First-principles data

## YGaF6 (space group Fm-3m)
r²SCAN+D3(BJ)-ATM results
volume: 17 Å³ per atom

## YAg6Al4 (space group P-6m2)
r²SCAN results
lattice constant a: 7.378 Å
lattice constant c: 4.234 Å

## chalcopyrite-ordered Ga2AsSb(110) surface, 6.3 Å thick
r²SCAN results
computed smallest direct gap: 0.654 eV
experiment: bulk GaAs0.5Sb0.5 (alloy, F-43m): band gap 0.81 eV

## Lu5Ga3O (space group Fmmm), neutral Ga vacancy (9-fold site), 36-atom cell
rev-vdW-DF2 results
density of states within about 0.4 eV of the Fermi level: 0.616 states/eV per atom

## Zr2TiC (space group P-6m2), B substituting for C, 1 in 8
HSE06 results
remark: doubtful: the average over energy may be far from the value at the Fermi level itself, and can even change the other way
density of states within about 0.4 eV of the Fermi level: 0.515 states/eV per atom

## Ca4Co8Ga11Ge (space group Imm2)
LDA results
density of states within about 0.4 eV of the Fermi level: 0.665 states/eV per atom

## La4Pd2Ag5 (space group P2/m)
PBEsol results
remark: without LO-TO splitting
highest zone-center phonon: 167 cm⁻¹

## LiLuTe2 (space group P-3m1), neutral tellurium vacancy defect, 36-atom supercell, elemental reference states
PBEsol+D3(BJ) results
remark: doubtful: it includes the strain energy of another functional's geometry
formation energy: 4.5 eV